Computed values

We ran HSE06 on Mo_Si in 3C-SiC in F-43m (3C polytype, charge +1, spin 1/2, about D2d symmetry, nucleus: Si with 4 C at 1.88 to 1.89 Å, 6.18 Å from the atom with the most spin, mean of 8 alike) (remark: the isotropic part lacks core polarization) and found that its isotropic HFCC of ²⁹Si is -1.60 MHz and its anisotropic ²⁹Si hyperfine constant b (A∥ = a + 2b) is -0.13 MHz.
We ran HSE06 on the Te_Si–Au_Si pair in Si (charge 0, spin 1/2, about Cs symmetry, nucleus: Si with 4 Si at 2.34 to 2.36 Å, 5.77 Å from the atom with the most spin, mean of 2 alike) (remark: the isotropic part lacks core polarization) and found that its isotropic HFCC of ²⁹Si is -10.6 MHz and its anisotropic ²⁹Si hyperfine constant b (A∥ = a + 2b) is -2.02 MHz.